First-principles data

compound; symmetry; system; theory; remark; result
Ni6In2N; P4/mmm, No. 123; neutral vacancy on the Ni sublattice (13-fold site), 36-atom cell; r2SCAN; -; "mean outward relaxation of the nearest neighbours around the defect 0.092 angstrom; largest host-atom relaxation distance 0.113 angstrom"
MgCd2Zn3O6; P31m, No. 157; -; HSE06; doubtful: it includes the strain energy of another functional's geometry; E_form -1.54 eV/atom
Ga3PAs2; Cmc21, No. 36; -; MACE-MPA-0+D3(BJ) (machine-learned potential); -; cell volume per atom 22.1 Å3/atom
stannite Cu2ZnGeS4; I-42m; Sn substituting for S, 1 in 16; r2SCAN; -; "unit-cell parameter a 5.312 angstrom; lattice parameter c 10.76 angstrom; doped-site bond distance d_avg, averaged over the 4 nearest neighbours 2.581 angstrom; relative change in volume per atom 2.467 %"
BaSrPt2Al3; Cm, No. 8; -; PET-MAD-S 1.6 (machine-learned potential); -; cell volume per atom 23.2 Å3/atom
HfNb11; Cmmm, No. 65; -; PET-MAD-S 1.6 (machine-learned potential); -; bulk modulus B 114 GPa
NbIr2Rh; P4/mmm, No. 123; neutral Ir-on-Nb antisite, 32-atom cell, from the pure elements; PET-MAD-S 1.6 (machine-learned potential); -; defect formation energy 3.37 eV
ferroelectric LiTaO3; R3c; Re substituting for Li, 1 in 8; vdW-DF3-opt2; doubtful: it includes the strain energy of another functional's geometry; substitution energy E_sub 5.33 eV
In3Ga3PSb5; Cm, No. 8; neutral P-on-Sb antisite (site 4 of 5), 36-atom cell, from the pure elements; PET-MAD-S 1.6 (machine-learned potential); -; defect formation energy -0.24 eV
vacancy-ordered double perovskite Rb2PdBr6; Fm-3m; (110) surface, 3.6 Å film; r²SCAN+D3(BJ)-ATM; -; surface formation energy 0.20 J/m^2
Zr4AuIn3; P4/mmm, No. 123; Ta-for-Zr substitution (next to 8 In and 4 Zr), 1 in 16; HSE06; doubtful; substitution energy E_sub 1.33 eV
(10-10)-oriented Al3AsSb2 surface; P63mc, No. 186; 3.7 Å film; HSE06; -; CBM depth below vacuum 3.36 eV
NbSi4C5; I-4m2, No. 119; -; GFN1-xTB (tight binding); -; electronic density of states near the Fermi level (within about 0.4 eV) 0.344 states/eV per atom
Rb3FeO3; C2/m, No. 12; Mg-for-Fe substitution, 1 in 6; PBEsol; -; "net spin magnetization integrated over the cell 4.001 Bohr magnetons; largest single-site spin moment (m_max) 3.379 Bohr magnetons"
(11-20)-oriented WTiSi2C4 surface; P3m1, No. 156; 7.9 Å film; HSE06; -; electronic density of states near the Fermi level (within about 0.2 eV) 0.216 states/eV per atom
CrPt5; Cmmm; (010) surface, 17.5 Å film; HISS; -; "electronic density of states near the Fermi level (within about 0.2 eV) 0.433 states/eV per atom; spin polarization near E_F 11.20 %; largest single-site spin moment (m_max) 3.433 Bohr magnetons"
(1 0 0)-oriented Mo2CoB2 surface; Immm, No. 71; 7.9 Å film; PBEsol; -; computed VBM–CBM gap 0.00 eV
(10-10)-oriented Zr2PdAl3 surface; P63/mmc, No. 194; 9.2 Å film; HSEsol+SOC; doubtful: it includes the strain energy of another functional's geometry; surface formation energy 1.89 J/m^2
AuSbTe2; Cmmm; neutral Au interstitial, 32-atom cell, from the pure elements; PET-OMAD-S (machine-learned potential); -; defect formation energy 1.29 eV
Mg3AgZn8; P3m1, No. 156; neutral vacancy on the Zn sublattice (site 2 of 4), 36-atom cell; LAK; -; electronic density of states near the Fermi level (within about 0.4 eV) 0.231 states/eV per atom
Ca2CoWO6; P21/c; neutral O vacancy (site 1 of 3), 40-atom cell; HSE06; doubtful: the run may have ended in a false, metastable or unconverged electronic or spin state; "computed width of the largest electronic gap close to E_F 1.258 eV; computed E_gap (HOMO-LUMO) 0.000 eV"
TaWC; P-3m1; Nb substituting for Ta (site 2 of 2), 6.25% Nb; PBEsol; -; electronic density of states near the Fermi level (within about 0.4 eV) 0.351 states/eV per atom
PbO2; Pnma, No. 62; Si-for-Pb substitution, 1 in 8; TM; doubtful: it includes the strain energy of another functional's geometry; substitution energy E_sub -3.92 eV
(10-10)-oriented Y3NiIn3Sn2 surface; P-62m, No. 189; 6.5 Å film; mBEEF; -; electronic density of states near the Fermi level (within about 0.2 eV) 0.521 states/eV per atom
pyrite-type LiO2; -; -; PBEsol; -; E_form -0.88 eV/atom
Gd2CuS2Te2O14; P-1, No. 2; neutral vacancy on the O sublattice (site 1 of 7), 42-atom cell; HSE06; -; "computed E_gap (HOMO-LUMO) 3.865 eV; net spin magnetization integrated over the cell 30 Bohr magnetons; largest single-site spin moment (m_max) 6.946 Bohr magnetons"
Hf2VCN2; P3m1, No. 156; -; MACE-MPA-0 (machine-learned potential); -; lowest optical phonon frequency at Γ (imaginary shown as negative) 82.84 cm⁻¹
(1 1 0)-oriented CaAg2In surface; Fm-3m, No. 225; 4.9 Å film; r²SCAN+D3(BJ)-ATM; -; surface formation energy 0.81 J/m^2
Sr4CaTe5; I4/mmm, No. 139; -; HSE06; -; "computed width of the largest electronic gap close to E_F 2.438 eV; computed E_gap (HOMO-LUMO) 2.438 eV"
antiperovskite Co3InN; -; Cd-for-In substitution, 1 in 7; PBEsol+DMFT; -; "largest paramagnetic-state d-shell local moment at long times 0.602 Bohr magnetons; highest instantaneous on-site magnetic moment of the d electrons 1.505 Bohr magnetons"
Al4Se3S2; C2/m; -; MACE-MPA-0 (machine-learned potential); -; E_form -0.73 eV/atom
(1 0 0)-oriented Zr4RhGa surface; I422, No. 97; 9.9 Å film; r2SCAN; -; work function 3.32 eV